Calculated properties

Crystal; Symmetry; Theory; Result; observed
PdSb2; Fm-3m; r²SCAN; "D_calc 8.11 g/cm3; E_coh 3.29 eV per atom; DOS at the Fermi level 0.281 per eV per atom"; PdSb2 (pyrite, Pa-3): density = 8.625 g/cm³ (298 K)
Zn(OH)F; Pmn21; r²SCAN; "D_calc 4.67 g/cm3; energy relative to competing phases 9 meV per atom; E_coh 3.67 eV per atom"; -
NaTl2F3; I4/mmm, No. 139; r²SCAN+rVV10; "D_calc 7.42 g/cm3; energy relative to competing phases 63 meV per atom; E_coh 3.61 eV per atom"; -
ScTiTc2; Fm-3m; PBEsol; "D_calc 7.83 g/cm3; DOS at the Fermi level 0.99 per eV per atom"; -
Li2GeSiO5; Cm, No. 8; r²SCAN+rVV10; "D_calc 2.61 g/cm3; E_coh 5.28 eV per atom"; -
ScMo6S8; R-3, No. 148; r²SCAN+rVV10; "D_calc 5.55 g/cm3; energy relative to competing phases 21 meV per atom; E_coh 5.32 eV per atom; DOS at the Fermi level 0.31 per eV per atom"; -
Na3RhF6; Fm-3m; r²SCAN+rVV10; "D_calc 3.51 g/cm3; energy relative to competing phases 113 meV per atom; E_coh 3.94 eV per atom"; -
Lu3Sc2Ga3O12; Ia-3d, No. 230; r²SCAN; "D_calc 7.13 g/cm3; energy relative to competing phases -2 meV per atom; E_coh 6.40 eV per atom"; -
gallium arsenate (GaAsO4); C2221, No. 20; r²SCAN+rVV10; "D_calc 4.12 g/cm3; E_coh 4.58 eV per atom"; GaAsO4 (hexagonal, P3121): density = 4.2 g/cm³
NiTiS2; P3m1, No. 156; LDA; "D_calc 4.85 g/cm3; DOS at the Fermi level 0.09 per eV per atom"; -
Cs3GeI3Br2; Cmcm, No. 63; r²SCAN+rVV10; "D_calc 4.09 g/cm3; energy relative to competing phases 16 meV per atom; E_coh 2.95 eV per atom"; -
LiCdBS3; P-6, No. 174; r²SCAN; "D_calc 3.15 g/cm3; energy relative to competing phases 47 meV per atom; E_coh 3.79 eV per atom"; -
RbCuO; Pnma, No. 62; r²SCAN+rVV10; "D_calc 4.12 g/cm3; energy relative to competing phases 12 meV per atom; E_coh 3.66 eV per atom"; -
PbGe5Te6; P3m1; r²SCAN+rVV10; "D_calc 6.43 g/cm3; energy relative to competing phases 58 meV per atom; E_coh 3.28 eV per atom"; -
Li5Pt3B; P-62m; r²SCAN; "D_calc 9.29 g/cm3; energy relative to competing phases 25 meV per atom; E_coh 4.00 eV per atom; DOS at the Fermi level 0.20 per eV per atom"; -
calcium hexafluorosilicate (CaSiF6); R3, No. 146; r²SCAN; "D_calc 2.96 g/cm3; energy relative to competing phases 66 meV per atom; E_coh 5.21 eV per atom"; CaSiF6 (phase not stated): density = 2.662 g/cm³ (290.7 K)